First-principles data

* MoMgO4 (F-43m): derived from AFQMC on cohesion (with the RPA's size correction) correlation contribution to the cohesive energy 2.60 eV per atom